DFT results

Calculations on gaseous Sc(OH)(OiPr)2⁻ (doublet, anion of: hydroxodiisopropoxoscandium) with ωB97X-D3(BJ) yield a shortest centre–ligand Sc–O bond distance of 1.932 Å, a maximum centre-to-ligand Sc–O distance of 1.951 Å, an O-Sc-O bond angle (min.) of 112 ° and a max. bond angle O-Sc-O of 113 °.